First-principles data

RPBE on rescaled r2SCAN geometries gives Pᵢ in orthorhombic Ni₂Si (space group Pnma, orthorhombic) (P pushes one Si aside and takes its lattice position, P2 atmosphere at 1 bar, barring compound formation) (remark: not checked against measurements; the lowest interstitial has a host atom off its site, which may take a high barrier to reach; in the undisturbed crystal it would dissolve less, bind to vacancies more strongly and perhaps move faster) a log10 of the solubility in P atoms per host atom (100 °C) of -38.7, a log10 of the solubility in P atoms per host atom (400 °C) of -23.8 and a log10 of the solubility in P atoms per host atom (800 °C) of -16.9.

RPBE on rescaled r2SCAN geometries predicts that Pᵢ in tetragonal WSi₂ (space group I4/mmm, tetragonal) (P2 partial pressure of 1 bar, provided no compound precipitates) (remark: not checked against measurements) has a log10 of the solubility in P atoms per host atom (100 °C) of -80.6, a log10 of the solubility in P atoms per host atom (400 °C) of -46.7 and a log10 of the solubility in P atoms per host atom (800 °C) of -30.9.

DFT-r2SCAN gives Pᵢ in tetragonal TiAl₃ (space group I4/mmm, tetragonal) (P2 partial pressure of 1 bar, provided no compound precipitates) (remark: not checked against measurements) a log10 of the solubility in P atoms per host atom (100 °C) of -11.7, a log10 of the solubility in P atoms per host atom (400 °C) of -8.7 and a log10 of the solubility in P atoms per host atom (800 °C) of -7.2.

PBEsol on rescaled r2SCAN geometries predicts that interstitial P in CoAl (space group Pm-3m) (under 1 bar each of PH3 and H2, if no compound forms) (remark: not checked against measurements; run without spin, though r2SCAN would give the crystal moments; the small cell strains the interstitial, raising its energy) has a log10 of the solubility in P atoms per host atom (100 °C) of -70.9, a log10 of the solubility in P atoms per host atom (400 °C) of -38.8 and a log10 of the solubility in P atoms per host atom (800 °C) of -23.7.